Simulation summary

the homogeneous gas-phase silylation step TiI₄ + SiH₄ → Ti(SiH₃)I₃ + HI was studied in r²SCAN-D4//ωB97X-D3(BJ) (remark: not checked against measurements), where its activation enthalpy at 298 K relative to the separated reactants on the singlet surface equals 193.0 kJ/mol.